hexagonal tungsten gallium carbide (W₃GaC₂) (space group P6₃/mmc, no. 194) was studied in GGA-PBEsol, where its elastic tensor component C33 equals 378.8 GPa, its elastic tensor component C44 equals 128.4 GPa, its Poisson's ratio from the Hill-averaged bulk and shear moduli equals 0.310, its speed of sound (longitudinal, polycrystalline) equals 5.304 km/s, its S-wave velocity of the polycrystalline material equals 2.781 km/s and its θD from the mean sound velocity equals 402.0 K.

Within r²SCAN+rVV10, Pb2GeCl6 (space group R-3m) is found to have a lowest zone-center optical phonon frequency (negative if imaginary) of -111.7 cm-1.

ZrCo5 (space group F-43m) (-1.2% uniaxial strain along [111]) was studied in HSE, where its D(E) averaged from about 0.2 eV below to about 0.2 eV above EF equals 0.467 states/eV per atom, its near-EF spin polarization equals -17.59 % and its max. atomic spin moment ms equals 1.890 μ_B.

Within vdW-DF-C09, orthorhombic intermetallic NbIr₂Co (space group Cmcm, no. 63) is found to have a D(E) averaged from about 0.2 eV below to about 0.2 eV above EF of 0.546 states/eV per atom.

Within r²SCAN, tetragonal Cd₂Co₂Ir₂ZrHf (space group P4̄m2, no. 115) (remark: without LO-TO splitting) is found to have a top zone-centre optical mode of 221 cm-1.

Within r²SCAN+D3(BJ), trigonal SbS (space group P3̄m1, no. 164) (+1% biaxial strain in the (0001) plane) is found to have a computed energy band gap of 0.00 eV.

Within RS-DDH, BeGa2Te4 (space group I-4) is found to have a computed energy band gap of 1.49 eV.

tetragonal intermetallic ZrPt₅Co₂ (space group I4/mmm, no. 139) (spins alternating (110) planes) was studied in r²SCAN, where its magnetic moment per atom equals 0.00 Bohr magnetons per atom.